With ωB97M-V//ωB97X-D3(BJ), we obtain for the Mo(OH)2⁺ + OH dissociation channel of isolated Mo(OH)3⁺ (remark: not checked against measurements; a ground state's spin is unsure) a ΔE of dissociation at 0 K of 3.99 eV.

Calculations on the gas-phase dissociation SeCl(OiPr)⁻ → SeCl⁻ + OiPr with ωB97M-V//ωB97X-D3(BJ) (remark: not checked against measurements) yield a ΔE of dissociation at 0 K of 1.65 eV.

Calculations on the loss of H⁻ from the loosely bound CHF2OCH3⁻ complex to give CHF2OCH2 in the gas phase (parent molecule: difluoromethyl methyl ether) with ωB97M-V//ωB97X-D3(BJ) (remark: not checked against measurements; the ion is at best metastable) yield a ΔE of dissociation at 0 K of 3.41 eV.

With ωB97M-V//ωB97X-D3(BJ), we obtain for the gas-phase dissociation PMe⁻ → P⁻ + CH3 (remark: not checked against measurements) a ΔE of dissociation at 0 K of 2.64 eV.

With ωB97M-V//ωB97X-D3(BJ), we obtain for the gas-phase dissociation BCl2(NHtBu)⁺ → BCl(NHtBu)⁺ + Cl (remark: not checked against measurements) a ΔE of dissociation at 0 K of 1.99 eV.

Calculations on the gas-phase dissociation GeEtCl2⁻ → GeCl2⁻ + C2H5 with ωB97M-V//ωB97X-D3(BJ) (remark: not checked against measurements) yield a ΔE of dissociation at 0 K of 2.57 eV.

With ωB97M-V//ωB97X-D3(BJ), we obtain for the gas-phase dissociation AlH(OEt)⁺ → AlH + OEt⁺ (rearranged) (remark: not checked against measurements) a ΔE of dissociation at 0 K of 2.87 eV.

With ωB97M-V//ωB97X-D3(BJ), we obtain for the InCl2⁺ + H2O dissociation channel of isolated InCl2(OH2)⁺ (remark: not checked against measurements) a ΔE of dissociation at 0 K of 1.49 eV.